At the r²SCAN level, Ti3ZnC in Pm-3m shows a bulk resistivity at room temperature of 32.0 μΩ-cm. According to r²SCAN, Na4SnO3 in Cc, #9 has a maximum longitudinal piezoelectric coefficient e_33* of 0.51 C/m², a largest longitudinal piezoelectric modulus d of 10.3 pC/N, a max. shear d coefficient of 11.3 pC/N, an abs(d_h) of 4.2 pC/N, a piezoelectric voltage constant g_33 maximized over crystal orientation of 142 mV m/N and a maximum thickness-mode electromechanical coupling coefficient k_t² of 5.6 %. According to r²SCAN, CuAuAl2Se4 in I-42m, #121 has a root-mean-square displacement of Cu along one axis at 298 K of 0.179 Å, a root-mean-square displacement of Au along one axis at 298 K of 0.309 Å, a root-mean-square displacement of Al along one axis at 298 K of 0.112 Å and a root-mean-square displacement of Se along one axis at 298 K of 0.136 Å. According to r²SCAN, Na3SbO3 in I-43m, #217 has a frequency of the strongest IR mode of 579 cm-1, an infrared intensity I_IR of the strongest IR-active phonon of 1169 km/mol, a total IR intensity of 2528 km/mol and a highest LO frequency of the IR-active modes of 663 cm-1. According to r²SCAN, B27 titanium monosilicide has a phonon contribution to the Helmholtz free energy (T = 50 K) of 55 meV per atom, a phonon contribution to the Helmholtz free energy (T = 100 K) of 54 meV per atom, a phonon contribution to the Helmholtz free energy (T = 200 K) of 46 meV per atom, a phonon contribution to the Helmholtz free energy (T = 298 K) of 30 meV per atom, a phonon contribution to the Helmholtz free energy (T = 600 K) of -59 meV per atom and a phonon contribution to the Helmholtz free energy (T = 1000 K) of -233 meV per atom. At the r²SCAN level, ordered Ga0.75Al0.25P in I-42m, #121 shows a centroid of the Ga-projected phonon DOS of 179 cm-1, a centroid of the Al-projected phonon DOS of 318 cm-1 and a centroid of the P-projected phonon DOS of 317 cm-1. At the r²SCAN + spin-orbit coupling level, negative charge carriers (e⁻) in Ga2Se5 in C2/m, #12 shows a maximum S²σ/τ at room temperature for abs(S) ≥ 100 μV/K of 6.2 ×10¹⁰ W/(m K² s). At the r²SCAN+U level, MnPO4·H2O in C2/c, #15 shows a heat capacity per unit mass at constant volume and 298 K of 0.757 J/(g K).